Simulation summary

At the DD-r²SCAN level, a B(i) center in monoclinic HfO2 (total magnetic moment 1 μB for q = +2 and 0 μB for q = +1, metastable configuration at q = +2) (remark: one charge is never the lowest (negative U)) shows a ΔQ in the one-dimensional configuration coordinate diagram (+2/+1) of 2.74 amu^½ Å and a largest atomic displacement between the +2 and +1 charge states of 0.17 angstrom.
At the HSE06 level, a missing O atom near the SiO2-on-Si3N4 interface (interface 1, depth 0.2 Å into a-Si3N4, 2 silicon neighbors) (remark: one site in one model; one charge is only metastable; the glass itself may hold the carrier; the defect moves or rebonds away from this site; not converged with the cell's size; this method missed its lab check; includes rebonding) shows a ΔQ = (Σ mi ΔR_i²)^½ between charge states +2 and 0 of 21.0 amu^½ Å.
According to r2SCAN, substitutional vanadium on the Si site in 4H-SiC (quasi-cubic Si site, spin moment 0 μB in charge state +1 and 1 μB in charge state 0) has a ΔQ in the one-dimensional configuration coordinate diagram (+1/0) of 0.57 amu^½ Å and a largest atomic displacement between the +1 and 0 charge states of 0.05 angstrom.
At the DD-r²SCAN level, an Au(Si) center in alpha-quartz SiO2 (overall spin moment 2 μB when the defect charge is +1, 1 μB when it is 0) shows a ΔQ in the one-dimensional configuration coordinate diagram (+1/0) of 4.95 amu^½ Å and a largest atomic displacement between the +1 and 0 charge states of 0.43 angstrom.
According to HISS, the Vac(O)–Vac(O) center in β-Ga2O3 (O sites with 3 Ga ligands, mean bond length 1.91 Å, and 3 Ga ligands, mean bond length 1.87 Å, net spin moment 1 μB when the charge is +3 and 0 μB when it is +2, metastable geometry at charge +3) (remark: one charge is never the lowest (negative U); the pair isn't bound at some charges) has a ΔQ in the one-dimensional configuration coordinate diagram (+3/+2) of 4.83 amu^½ Å and a largest atomic displacement between the +3 and +2 charge states of 0.38 angstrom.
At the HSE06 level, V_O near the HfO2/Si(001) interface (within the amorphous HfO2 layer, 5.3 Å from its boundary with the upper (001) face of Si (interface 1), bonded neighbors of the site: 3 Hf) (remark: one site in one model; one charge is only metastable; the glass itself may hold the carrier; the defect moves or rebonds away from this site; not converged with the cell's size; a lower structure may be missing; this method missed its lab check; includes rebonding) shows a ΔQ = (Σ mi ΔR_i²)^½ between charge states +2 and 0 of 14.3 amu^½ Å.
According to r2SCAN, an Ir(Ga) center in GaN (overall spin moment 0 μB when the defect charge is +2, 1 μB when it is +1) has a ΔQ in the one-dimensional configuration coordinate diagram (+2/+1) of 1.63 amu^½ Å and a largest atomic displacement between the +2 and +1 charge states of 0.13 angstrom.
At the HISS level, Zn on Si's site in β-Si3N4 in P63/m (net spin 1 μB at charge +1 and 2 μB at charge 0) (remark: the spin is unsure) shows a ΔQ in the one-dimensional configuration coordinate diagram (+1/0) of 4.03 amu^½ Å and a largest atomic displacement between the +1 and 0 charge states of 0.74 angstrom.
According to r2SCAN, a Hg(Zr) center in baddeleyite (ZrO2) (overall spin moment 0 μB when the defect charge is +2, 1 μB when it is +1) has a ΔQ in the one-dimensional configuration coordinate diagram (+2/+1) of 2.49 amu^½ Å and a largest atomic displacement between the +2 and +1 charge states of 0.14 angstrom.
At the HISS level, interstitial Au in α-Al2O3 in R-3c (net spin 1 μB at charge +2 and 0 μB at charge +1) (remark: the same atoms are lower as another defect; it has rearranged away from the named sites) shows a ΔQ in the one-dimensional configuration coordinate diagram (+2/+1) of 6.02 amu^½ Å and a largest atomic displacement between the +2 and +1 charge states of 0.41 angstrom.
According to HSE06, an O vacancy near the interface of SiO2 on the polar faces of 4H-SiC (2.6 Å into the amorphous SiO2 from interface 1, the Si face, (0001), of 4H-SiC against SiO2, at a site bonded to 2 Si) (remark: one site in one model; not converged with the cell's size; this method missed its lab check; includes rebonding) has a ΔQ = (Σ mi ΔR_i²)^½ between charge states +2 and 0 of 4.7 amu^½ Å.
At the HSE06 level, interstitial H near the interface of Si3N4 on the polar faces of GaN (0.9 Å into the amorphous Si3N4 from interface 2, the N face, (000-1), of GaN against Si3N4, bonded to 1 N at charge +1, bonded to 1 Si at charge -1) (remark: one site in one model; this method missed its lab check; includes rebonding) shows a ΔQ = (Σ mi ΔR_i²)^½ between charge states +1 and -1 of 4.8 amu^½ Å.
At the r2SCAN level, interstitial H in zinc-blende InP in F-43m (net spin 1 μB at charge 0 and 0 μB at charge -1, in a metastable form at charge 0) (remark: one charge is never the lowest (negative U)) shows a ΔQ in the one-dimensional configuration coordinate diagram (0/-1) of 5.11 amu^½ Å and a largest atomic displacement between the 0 and -1 charge states of 0.50 angstrom.
At the HSE06 level, a Si dangling bond (backed by three O) near the interface of SiO2 on Si(001) under 1.5% biaxial compression (within non-crystalline SiO2, 3.3 Å from interface no. 2) (remark: one site in one model; one charge is only metastable; this method missed its lab check) shows a ΔQ = (Σ mi ΔR_i²)^½ between charge states +1 and 0 of 3.1 amu^½ Å.
At the DD-r²SCAN level, Pt on Ge's site in diamond-cubic Ge in Fd-3m (net spin 1 μB at charge +1 and 0 μB at charge 0) (remark: the spin is unsure) shows a ΔQ in the one-dimensional configuration coordinate diagram (+1/0) of 3.34 amu^½ Å and a largest atomic displacement between the +1 and 0 charge states of 0.12 angstrom.
According to DD-r²SCAN, a Re(Si) center in zinc-blende Si0.5Ge0.5 (atomically ordered alloy, net magnetization 2 μB/cell (q = +1), 1 μB/cell (q = 0)) has a ΔQ in the one-dimensional configuration coordinate diagram (+1/0) of 0.80 amu^½ Å and a largest atomic displacement between the +1 and 0 charge states of 0.03 angstrom.